Formula  Space group  Functional  Remark  Formation energy [eV per atom]
ZrNb3S8  P-3m1  HSE06+D3(BJ)  -  -1.34
Pb3SnSeTe3  P4/mmm  DFT-LDA  doubtful: it includes the strain energy of another functional's geometry  -0.34